Calculated properties

At the r2SCAN+rVV10 level, ZrO2 in the polar orthorhombic Pca2_1 structure with La replacing 6.25% and Sc replacing 6.25% of the cations, charge-balanced by vacancies on 3.12% of the O sites (fully relaxed, one Zr28La2Sc2O62 SQS, lowest unconstrained polarization switching pathway found for 32 f.u.) (remark: not checked against measurements; a more distorted form of the stress-free polar phase is lower; the saddle is unconfirmed) shows a polarization switching barrier of 8.8 meV per formula unit.
According to r2SCAN+rVV10, the band of the antisymmetric N-H stretch of weakly hydrogen-bonded NH2 bonded to Hf and Si (the higher in wavenumber of 2 such; one mode per cell) at the reacting site after the step N-H* + N-Hf(NH2)3* → (N)2Hf(NH2)2* + NH3 (earlier: HfCl4 binds at N-H and loses Cl as HCl, then NH3 replaces the grafted group's Cl with NH2, releasing HCl (three times)) on β-Si3N4(0001) covered with NH2 (6.0 nm⁻²) and NH (6.0 nm⁻²) (supercell cross-section 1.5 nm²) (remark: the product may have lower forms) has a mean length of the bonds involved in the stretch of 1.013 Å and an interatomic force constant along the bond axis, from the Cartesian Hessian of 41.1 eV/Å².
According to ωB97M-V//r2SCAN+rVV10, the reaction O-Ni(acac)* + H2 → O-NiH* + Hacac (co-reactant's ligand exchange; following O-H* + Ni(acac)2 → O-Ni(acac)* + Hacac; the grafted Ni is bonded to one O and one OH of the surface) on silanol-terminated SiO2(101) in the α-cristobalite structure, α_OH = 4.9 OH/nm² (single silanols only) (periodic surface cell, 1.63 nm²) (remark: r2SCAN+rVV10 missed its lab check on barriers) has an activation energy from the adsorbed state of 1.56 eV, a ΔE_TS with reactants at infinite separation as reference of 1.46 eV, an E_a,rev (from adsorbed products) of 0.35 eV and an overall barrier height, largest energy difference between any state and a later, higher one, counting desorption of 2.15 eV.
At the PBEsol at r2SCAN's lattice level, Ga on In's site next to interstitial O in bixbyite In2O3 (space group Ia-3) (charge +1, C1 symmetry) shows an oxygen–oxygen bond distance in the defect centre of 1.365 Å.
At the DFT-r2SCAN level, hexagonal tungsten monocarbide (space group P-6m2, hexagonal) (isostructural with WC, tensile axis [0001], superposed isotropic pressure held at 4 GPa, remaining stresses relaxed, stress and strain with respect to the hydrostatically compressed crystal) shows a lateral strain in the [2-1-10] direction at 1% elongation of -0.2 %, a lateral strain in the [2-1-10] direction at 2.5% elongation of -0.4 %, a lateral strain in the [2-1-10] direction at 5% elongation of -0.8 %, a lateral strain in the [2-1-10] direction at 7.5% elongation of -1.2 %, a lateral strain in the [2-1-10] direction at 10% elongation of -1.6 % and a lateral strain in the [2-1-10] direction at 12.5% elongation of -1.9 %.
At the PBEsol on HSE06 geometries level, the complex formed by a Ti dopant on a Hf site and a Ba dopant on a Hf site in monoclinic hafnium(IV) oxide (space group P2_1/c, monoclinic) (charge -3, spin 1/2, about C1 symmetry, nucleus: O with 3 Hf at 2.00 to 2.18 Å, 2.96 Å from the atom with the most spin) shows an a_iso(¹⁷O) of -6.03 MHz, an anisotropic ¹⁷O hyperfine coupling constant b (A∥ = a + 2b) of -1.20 MHz, an eQV_zz/h at the ¹⁷O nucleus of 2.75 MHz and a Voronoi atomic spin population ρ of 0.009 electrons.
At the DFT-r2SCAN level, an In atom (bonded to 5 O at 2.04 to 2.22 Å) in amorphous In-Ga-Zn oxide (In:Ga:Zn = 4:1:1) (defect-free, quenched sample 5) (remark: such values missed their lab check, which had only other elements; a learned potential made the glass) shows a ¹¹⁵In nuclear quadrupole coupling constant (C_Q) of 245 MHz and an asymmetry parameter η of the electric field gradient tensor of 0.81.
At the DFT-HSE06 level, Be on C's site next to Be on C's site in C (space group Fd-3m) (charge 0, spin 1, about C3v symmetry, nucleus: C with 4 C at 1.51 to 1.55 Å, 1.51 Å from the atom with the most spin, mean of 3 alike) shows a smallest-magnitude principal component of the carbon-13 HFC tensor of -4.26 MHz, an intermediate-magnitude principal value of the ¹³C hyperfine tensor of -6.36 MHz, a principal ¹³C hyperfine coupling constant of largest magnitude of -6.57 MHz and a core polarisation term of the ¹³C isotropic HFCC of 0.15 MHz.
At the DFT-HSE06 level, the complex formed by a Sr dopant on a Hf site and a F dopant on an O site in hafnium zirconate (space group Pc, monoclinic) (polar orthorhombic phase, Hf and Zr in alternate (001) planes, charge 0, spin 1/2, on the O site with 2 Hf and 1 Zr at a mean 2.11 Å, about C1 symmetry, nucleus: Hf with 7 O at 2.01 to 2.25 Å, 2.19 Å from the atom with the most spin) (remark: this charge is never the stable one; the defect's images may have set the spin's place) shows a Voronoi atomic spin population ρ of -0.020 electrons, a net s-electron spin within the atom's projector augmented-wave sphere of -0.001 electrons, a site-projected net spin of p character (PAW sphere) of -0.001 electrons and a d-projected spin magnetization within the atom's PAW sphere of -0.019 electrons.
At the transition-state theory with Eckart tunneling on r2SCAN-D4//ωB97X-D3(BJ) level, the gas-phase abstraction Pt(CH3)3Cp + NH2 → Pt(CH2)(CH3)2Cp + NH3 (remark: not checked against measurements) shows a log10(k_∞/cm³ molecule⁻¹ s⁻¹) at 100 °C of -13.8, a log10(k_∞/cm³ molecule⁻¹ s⁻¹) at 200 °C of -13.7, a log10(k_∞/cm³ molecule⁻¹ s⁻¹) at 300 °C of -13.6 and a log10(k_∞/cm³ molecule⁻¹ s⁻¹) at 400 °C of -13.5.
According to r2SCAN+rVV10, a freestanding ZrO2 membrane with (001) faces and 6 cation layers, derived from the monoclinic P21/c polymorph (dopants in the second cation layer: 1 Ge for Zr in a bare 2×1 cell of 54 Å²) (remark: not checked against measurements) has an average change in bond vectors upon doping, cation layer 1 counted from the surface near the dopants of 0.24 Å, an average change in bond vectors upon doping, cation layer 2 counted from the surface near the dopants of 0.26 Å, an average change in bond vectors upon doping, cation layer 3 counted from the surface near the dopants of 0.09 Å, an average change in bond vectors upon doping, cation layer 4 counted from the surface near the dopants of 0.03 Å, an average change in bond vectors upon doping, cation layer 5 counted from the surface near the dopants of 0.02 Å and an average change in bond vectors upon doping, cation layer 6 counted from the surface near the dopants of 0.01 Å.
At the DFT-HSE06 level, a-InGaZnO (In:Ga:Zn = 1:3:6) with one O atom replaced by F (in place of O that was bonded to Zn at 1.92 and 1.97 Å, Ga at 2.03 Å and In at 2.23 Å, Fermi energy at the conduction band edge, with respect to ½F2 and ½O2) (remark: a learned potential made the glass; not checked against measurements; one site in one model; a lower form of another sort isn't counted) shows an E_form, charge state +1 of -0.52 eV.
According to DFT-r2SCAN, a freestanding 2.95-nm-thick (001)-oriented thin film of tetragonal niobium monoarsenide (space group I4_1md, tetragonal) (20-atomic-layer asymmetric slab, ordered H adsorption on the Nb-terminated top side at 8.3 × 10¹⁴ atoms/cm², 300 K, conduction along the high-conductance in-plane <100> axis) (remark: not checked against measurements; magnetic here, unlike the bulk, perhaps spuriously; its moments are unsure; functionals differ widely on its moments; not relaxed again in its lowest spin state; another spin state competes) has a width-normalised Sharvin conductance G_Sh/W of 6.98 G₀/nm, an area-specific ballistic conductance G_bal/A of 0.184 ×10¹⁵ S/m², a bulk-normalized ballistic conductance per area of 3.64, a fraction of bulk conductivity at the same constant scattering time of 3.01, a majority-spin fraction of the ballistic conductance of 45 % and a G_bal/G_bal,clean along the same crystal direction of 1.11.
According to rev-vdW-DF2, SiHI2 adsorbed on Si-terminated tetragonal MoSi2(112) precovered with 8.1 Cl per nm² (1.24 nm² cell) (remark: this method missed its lab check on clean surfaces; the surface itself rearranges; the layer rearranges into a higher form than its reference, and a lower one may exist; an adsorbed state may be short-lived; the layer has a lower arrangement that the search missed; may include a further rebuilding of the surface) has a change in adsorption energy relative to the clean surface (positive = weaker binding) of 1.64 eV.
At the DFT-r2SCAN level, Er-substituted polar orthorhombic Hf0.5Zr0.5O2 with Er on 6.25% of cation sites and 1.56% of the O sites vacant to compensate it ((001) film, equibiaxial strain +2%, one SQS realization (Hf15Zr15Er2O63), lowest unconstrained path found for polarization switching in 32 f.u.) (remark: not checked against measurements; the path passes a structure below both polar states; may be too low; its saddle is one of uniform reversal) shows a polarization switching barrier of 7.2 meV per formula unit.
According to DFT-r2SCAN, GaN (hexagonal, P63mc) with 6.25% Zr occupancy on the Ga site (2.7×10²¹ cm⁻³) (non-SOC calculation, ordered array of neutral impurities, host at its undoped r2SCAN lattice constants) (remark: not checked against measurements; dopant states pin the Fermi level, so the carrier count is an estimate) has a mean energy of the third-lowest majority-spin Zr d conduction-band level relative to the VBM of 4.66 eV, a bottom of the third-lowest majority-spin Zr d level in the conduction band (above the valence band edge) of 3.88 eV, a top of the third-lowest majority-spin Zr d level in the conduction band (above the valence band edge) of 5.54 eV, a filling of the third-lowest majority-spin Zr d level in the conduction band of 2 % and a share on Zr of the third-lowest majority-spin Zr d level in the conduction band of 48 %.
At the PBEsol ΔSCF on r2SCAN+rVV10 geometries level, a C atom (bonded to H and 2 C, and to 3 Ru of the surface; one of 2 alike) of intact adsorbed NiCp2 on bare Ru(0001) (coverage 0.99 per nm²) (remark: not checked against measurements; partly dissociated, with a bond stretched by over 18%) shows a C 1s BE shift from C with 4 bonded H neighbors in CH4 vapor (WF of the adsorbate-free surface added) of -0.92 eV.
At the DFT-PBEsol level, Ni interstitial migration in cubic magnesium monoxide (space group Fm-3m, cubic) (path: the lowest for long-range travel, charge +2) (remark: a rival form or path lies close; the supercell may bias an open shell's anisotropy; not checked against measurements) shows a strain derivative of the migration barrier for biaxial strain in the (001) plane (tensile positive), minimum over orientations of -268 meV/%, a maximum ∂E_m/∂ε_biax over orientations, (001) plane, tensile strain positive of 126 meV/%, a min. dE_m/dε over orientations (uniaxial stress ∥ [110], tensile ε > 0) of -139 meV/% and a maximum strain derivative of the migration barrier over orientations, uniaxial stress along [110] (tensile strain positive) of 59 meV/%.
At the LAK ΔSCF on r2SCAN geometries level, an O atom (bonded to 1 Hf at 1.98 Å and 3 Ta at 2.06 to 2.49 Å; 1.1 Å from the defect's centre; 1.2 Å outside the electrode's outer plane) at an N vacancy (0.3 Å outside the electrode's outer plane) in a stack of TaN(001)–amorphous HfO2–TaN(001) junction with O added at an areal density of 4.8 nm⁻² (remark: atoms' shifts narrowly missed their lab check; one small model of the interface; the stack has a lower, rebuilt form; includes a wider rearrangement of the stack; atoms move off their sites; the oxide's binding energies are probably too high) shows an O 1s core-electron binding energy (CEBE) from the Fermi level, with one-line calibration to experiment of 531.27 eV.
According to PBEsol on HSE06 geometries, a Ru interstitial in 4H-carborundum (4H polytype, charge +1, spin 1/2, about Cs symmetry, nucleus: Si with 4 C at 1.84 to 1.88 Å, 4.01 Å from the atom with the most spin) has a Voronoi atomic spin population ρ of 0.026 electrons.
At the HSE06 ΔSCF on r2SCAN+rVV10 geometries level, a Cl atom (in Cl4Si2; bonded to Si, and to Cu of the surface) of reacted Si2Cl6 (split into Cl4Si2 (on Cu and O) and 2 × Cl (on Cu)) on bare Cu2O(111) (coverage 0.81 per nm²) (remark: not checked against measurements; another termination may be more stable; the surface is metastable, as it has a lower form; other products may be lower) shows an E_B(Cl 2p3/2) − E_B(Cl 2p3/2, Cl bonded to Si in Si2Cl6 gas) of -1.38 eV.
At the PBEsol on HSE06 geometries level, the complex formed by a H interstitial and a Cd dopant on a Ga site in zinc-blende gallium monophosphide (charge -1, spin 1/2, about C3v symmetry, nucleus: Cd with 4 P at 2.50 to 2.68 Å, part of the defect, 4.18 Å from the atom with the most spin) (remark: this charge is never the stable one; the isotropic part lacks core polarization) shows a Fermi contact coupling constant of ¹¹¹Cd of -1078 MHz and an axial part (A∥ − a_iso)/2 of the cadmium-111 hyperfine interaction of -48.6 MHz.
According to RPBE on r2SCAN geometries, Ga migration by the interstitial mechanism in TiSi2 (space group Cmcm) (axes a < c < b) (remark: not checked against measurements) has an activation energy for migration in the [100] direction of 1.03 eV, a migration barrier within the (010) plane of 1.12 eV, an activation energy for migration in three dimensions of 1.99 eV, a transition-state solution energy of Ga, highest saddle, vs. elemental bulk Ga of 5.16 eV, a true interstitial energy above the ground-state configuration on a host lattice site of 0.43 eV and an E_m for the direct interstitial mechanism, solute never residing on a host site of 1.73 eV.
According to r2SCAN+rVV10, a C atom (in C10H9Ni; bonded to H and 2 C, and to Mo of the surface; one of 3 alike) of reacted NiCp2 (split into C10H9Ni (on Mo) and H (on Mo)) on uncovered (110) face of molybdenum (coverage = 0.89/nm2) (remark: other products may be lower) has a carbon–hydrogen bond length of 1.08 Å, a shortest C–C bond of 1.44 Å, an upper end of the C–C bond-length range of 1.46 Å, an interatomic distance of the C-Mo bond (adsorbate to substrate) of 2.38 Å and a z − z(top heavy atom of the adsorbate-free surface) of 2.5 Å.
At the RPBE-D3//r2SCAN+rVV10 level, SOCl2 adsorbed on Si(111), with one H on each top Si atom (coverage 0.87 per nm², reacted: split into SOCl (on Si) and Cl (on Si), 1 S-Cl bond opened) (remark: not checked against measurements; other products may be lower) shows a reactive adsorption energy from the gas (negative if exothermic) of -0.51 eV.
According to HISS, interstitial H in rutile TiO2 (space group P42/mnm) (net spin 0 μB at charge +1 and 1 μB at charge 0) (remark: depends on the cell's size; from an extrapolated curve; such barriers missed their lab check, and real ones can be far lower) has a classical electron capture barrier at charge +1 from the configuration coordinate diagram of 0.05 eV and an E_b (Marcus), electron capture, q = +1 of 0.04 eV.
At the HSE06 ΔSCF on r2SCAN+rVV10 geometries level, a Ta atom (in C8H24N4Ta; bonded to 4 N, and to N of the surface) of reacted Ta(NMe2)5 (split into C8H24N4Ta (on Al and N) and C2H6N (on Al)) on bare, unpassivated (10-10) AlN (coverage = 0.59/nm2) (remark: its lab check passed, but had no case like this; its calibration, in a metal, may not carry over; other products may be lower; less sure, as electrons probably drifted into a level that the hole pulls down; less sure for a transition metal in a compound) shows a Ta 4f7/2 binding energy (referenced to the vacuum level of the adsorbate-free surface, calibrated to one measured line) of 31.04 eV.
According to RPBE//r2SCAN+rVV10, the ligand transfer F* + SOCl2 → Cl* + SOFCl, which hands Cl to the added Al atom (originally bonded to 5 F) on α-AlF3(01-12) plus one AlF3 unit (1.92 nm^2 surface supercell) (remark: not checked against measurements) has an adsorption energy before reaction (negative if bound) of -0.33 eV, an overall reaction energy, separated reactants to separated products of 0.61 eV, a final-state energy before desorption, relative to the separated reactants of 0.25 eV, an energy change on desorption of the gaseous product of 0.36 eV and an E_rxn for the most stable form of the surface found, isolated reactants to isolated products of 0.32 eV.
At the DFT-PBEsol level, hexagonal cobalt metal (space group P6_3/mmc, hexagonal) (biaxial tension, ε_xx = ε_yy, σ_zz = 0, z ⊥ (0001)) shows a strain along the plane normal under 0.8% biaxial strain of -0.4 %, a strain along the plane normal under 2% biaxial strain of -1.1 %, a strain along the plane normal under 4% biaxial strain of -2.2 %, a strain along the plane normal under 6% biaxial strain of -3.3 %, a strain along the plane normal under 8% biaxial strain of -4.6 % and a strain along the plane normal under 10% biaxial strain of -6.1 %.
At the PBEsol on HSE06 geometries level, the complex formed by a F interstitial and an In dopant on a Ga site in wurtzite gallium mononitride (charge 0, spin 1/2, about C1 symmetry, nucleus: Ga with 4 N at 1.91 to 1.94 Å, 1.91 Å from the atom with the most spin) (remark: this charge is never the stable one; the isotropic part lacks core polarization) shows a Fermi contact term for ⁶⁹Ga of -85.3 MHz and a b(⁶⁹Ga) (axial hf term, A∥ = a + 2b) of 4.49 MHz.
According to r2SCAN+rVV10, the reaction Si-N + HCl → Si-Cl + H-N of one molecule with one Si-N bond in silicon-rich a-SiN:H ([H] = 13 at.%, cell composition Si52N56H16) (for cleavage of one 1.76 Å bond selected for a low saddle-point energy, between the attacked Si (bonded to 3 N, 1 Si) and the leaving N (bonded to 3 Si, at 106° and 117° to the bond)) (remark: this method missed its lab check on reaction energies; the glass is a bond-switching model; the attacked bond doesn't fully break) has an energy of the product minus that of the free molecule plus the empty glass of -0.38 eV.
At the DFT-PBEsol level, tetragonal diplatinum silicide (space group I4/mmm, tetragonal) (pure shear stress on the (011) plane in the [11-1] direction) (remark: the same calculation in r2SCAN missed its lab check; the crystal gives way abruptly) shows an ideal shear strength (ISS) taken as the first peak in true stress of 3.35 GPa.